Computed values

methylated amorphous SiO$_{2}$ with 2.8 × 10¹⁴ Si-CH$_{3}$/cm² and 1.4 × 10¹⁴ OH/cm² (SiOCH model), full inhibitor layer of bis(dimethylamino)dimethylsilane (bound by SiMe2(NMe2)2 + H* → SiC4H12N* + C2H7N), supercell area 1.45 nm², surface density 0.7 molecules per nm²
functional: r2SCAN+rVV10
remark: another form might fill its gaps; one patch of a glass that a learned potential made; the slab may have a lower form
highest occupied level of the slab (relative to vacuum): -5.03 eV
lowest unoccupied level of the slab (relative to vacuum): -1.20 eV

Si(100)-(2×1), with one H on each dimer atom, etch step (*O)2(*SiH)SiF + HF(g) + H2O(g) → (*O)(*SiH)SiF2 + *OH + H2O(g) (HF breaking the Si-O back bond, with H2O as the proton's relay; O inserted in two of its back bonds), 1.18 nm² cell
functional: r2SCAN+rVV10
remark: its k-points omit Γ, so the gap may be too wide
highest occupied level of the slab (before the step, relative to vacuum): -5.54 eV
lowest unoccupied level of the slab (before the step, relative to vacuum): -3.76 eV
highest occupied level of the slab (after the step, with any gaseous product gone, relative to vacuum): -5.47 eV
lowest unoccupied level of the slab (after the step, with any gaseous product gone, relative to vacuum): -3.62 eV

NH$_{2}$/NH-terminated β-Si$_{3}$N$_{4}$(0001) (6.0 NH$_{2}$/nm², 6.0 NH/nm²), etch step (*N)2(*NH)GeF + H2O(g) → (*N)2GeF(OH)···*NH2 (H2O adding across the Ge-N back bond (to *NH); Ge in place of the reacting Si atom), simulation box with 1.50 nm² in-plane area
functional: r2SCAN+rVV10
highest occupied level of the slab (before the step, relative to vacuum): -4.49 eV
lowest unoccupied level of the slab (before the step, relative to vacuum): -0.59 eV
change in the cell's outward dipole (at the transition state, from the surface before the step): -0.07 e Å

H:Si(001)-2×1, reaction SiH3CH3(g) + H* → SiH2CH3* + H2(g) (exchange with a surface group; the two bonds swap partners) at a surface Ge atom next to Ge, simulation box cross-sectional area: 2.36 nm2
functional: r2SCAN+rVV10
remark: its k-points omit Γ, so the gap may be too wide
highest occupied level of the slab (before the step, relative to vacuum): -5.38 eV
lowest unoccupied level of the slab (before the step, relative to vacuum): -3.39 eV
highest occupied level of the slab (after the step, with any gaseous product gone, relative to vacuum): -5.25 eV